crystal	space group	experiment	theory	remark	result
YbPdCu4	F-43m, No. 216	band gap 0 eV (a metal, no gap)	r²SCAN	-	calculated energy gap 0.0 eV
PbMn2OF4	Imm2, No. 44	-	a study of an altermagnet's splitting in HSE06 (with r2SCAN+U's k-mesh correction)	from a coarse k-mesh	HSE06-calculated average altermagnetic (AM) splitting of opposite-spin bands 0.033 eV
Fe3VO4(OH)4	Cm, No. 8	-	r2SCAN+U	-	total magnetic moment per atom 0.0 Bohr magnetons per atom
Pb2TiTcO6	Pma2, No. 28	-	r²SCAN	-	calculated minimum direct energy gap 1.07 eV
CuGeI3	P3m1, No. 156	-	r2SCAN+D4	-	cell volume per atom 33 Å^3/atom
Be5Se4I2	P-4m2, No. 115	-	r2SCAN+rVV10	-	total magnetic moment per atom 0.0 Bohr magnetons per atom
Li3Y3NiSi2	P-62m, No. 189	-	r²SCAN	-	E_f -0.4 eV/atom
Sr2Zn3As2O2	I4/mmm, No. 139	-	r2SCAN+rVV10	-	density 5.91 g/cm³; energy relative to competing phases -12 meV per atom; cohesive energy per atom 3.83 eV/atom
LiCoRhSb	P4/nmm, No. 129	-	r²SCAN	-	highest magnetic moment on any atom 0.95 μ_B; spontaneous magnetization 0.14 T; abs((N_↑ − N_↓)/(N_↑ + N_↓)) at EF 15 %; energy change from FM to the most stable non-FM ordering 5 meV per magnetic atom
SrTaO2N	Imma, No. 74	-	r²SCAN	-	density 7.97 g/cm³; cohesive energy per atom 6.66 eV/atom
Cu2Co3O8	C2/m, No. 12	-	r²SCAN	-	highest magnetic moment on any atom 0.76 μ_B; spontaneous magnetization 0.48 T; abs((N_↑ − N_↓)/(N_↑ + N_↓)) at EF 100 %; energy change from FM to the most stable non-FM ordering 8 meV per magnetic atom
YCoC2H	Amm2	-	r²SCAN	-	highest magnetic moment on any atom 0.55 μ_B; spontaneous magnetization 0.00 T; abs((N_↑ − N_↓)/(N_↑ + N_↓)) at EF 0.0 %; energy change from FM to the most stable non-FM ordering -23 meV per magnetic atom
CsNaAu2S2	Cmme, No. 67	-	HSE	-	calculated energy gap 2.9 eV
CeCu3Co4O12	Im-3, No. 204	-	r2SCAN+U	-	shear modulus μ 113 GPa; E-modulus 290 GPa
TlFe(SeO3)2	R3, No. 146	-	GGA-PBE	-	total magnetic moment per atom 0.0 Bohr magnetons per atom
Li5SbS	P4/mmm, No. 123	-	r2SCANh	-	cell volume per atom 17 Å^3/atom